Computed values

We ran r2SCAN meta-GGA on ScGaF6 in No. 225 and found that its conduction-band effective mass is 32.00 mₑ. We ran r2SCAN meta-GGA on Li3Y3SnS8 in No. 166 and found that its conduction-band effective mass is 0.34 mₑ. We ran r2SCAN+U+rVV10 on Ga2CrCl8 in C2/m and found that its conduction-band effective mass is 36.00 mₑ. We ran r2SCAN+U on Ag2Ni3F8 in No. 12 and found that its conduction-band effective mass is 0.53 mₑ. When USbS4 in No. 12 is calculated with r2SCAN+rVV10, the conduction-band effective mass is 8.60 mₑ. When KNa2PrCl6 in No. 146 is calculated with r2SCAN+rVV10, the conduction-band effective mass is 10.00 mₑ. When digallium pentatelluride in No. 9 is calculated with r2SCAN+rVV10, the conduction-band effective mass is 0.39 mₑ. When Sr3P6O6N8 in P-3 is calculated with r2SCAN meta-GGA, the conduction-band effective mass is 0.76 mₑ. We ran r2SCAN meta-GGA on RbNbTeO6 in No. 74 and found that its conduction-band effective mass is 0.99 mₑ. When caesium hexachloroosmate in No. 225 is calculated with r2SCAN+rVV10, the conduction-band effective mass is 7.50 mₑ. We ran r2SCAN+rVV10 on K2PbNpS4 in No. 10 and found that its conduction-band effective mass is 14.00 mₑ. When C16H16CuN2O10 in No. 2 is calculated with r2SCAN+rVV10, the conduction-band effective mass is 15.00 mₑ. We ran r2SCAN meta-GGA on Na3AgF7 in Cm and found that its conduction-band effective mass is 6.20 mₑ. When Rb2NaAsCl6 in No. 87 is calculated with r2SCAN+rVV10, the conduction-band effective mass is 0.75 mₑ. When C12H22N4O10 in No. 2 is calculated with r2SCAN+rVV10, the conduction-band effective mass is 9.40 mₑ. We ran r2SCAN+U on ZnFeGeO4 in No. 91 and found that its conduction-band effective mass is 0.34 mₑ. When ordered AgI0.8Cl0.2 in No. 160 is calculated with r2SCAN+rVV10, the conduction-band effective mass is 0.26 mₑ. When Tl2TcBrCl6 in P1 is calculated with r2SCAN+rVV10, the conduction-band effective mass is 3.50 mₑ. We ran r2SCAN meta-GGA on silver gallium oxide in No. 122 and found that its conduction-band effective mass is 0.23 mₑ. When KCmW2O8 in C2/c is calculated with r2SCAN meta-GGA, the conduction-band effective mass is 4.20 mₑ. We ran r2SCAN+rVV10 on RbAgPaTe3 in No. 11 and found that its conduction-band effective mass is 23.00 mₑ. When La2CrVS6 in No. 14 is calculated with r2SCAN meta-GGA, the conduction-band effective mass is 2.90 mₑ. When Na2LaPuSe4 in No. 10 is calculated with r2SCAN+rVV10, the conduction-band effective mass is 12.00 mₑ. We ran r2SCAN+U on MgCdCo2F8 in No. 65 and found that its conduction-band effective mass is 0.55 mₑ.